Calculations on a free-standing (11-20)-cut membrane of corundum-structured Ga₂O₃ (R-3c) comprising 4 cationic layers (orientation given in the axes of a 5.0 × 5.0 × 13.4 Å cell, both faces clean) with one-shot HSE06 on r2SCAN+rVV10 orbitals and geometries (remark: not checked against measurements) yield an energy of the crystal that it was cut from relative to the bulk β (C2/m) phase of 72.4 meV per cation.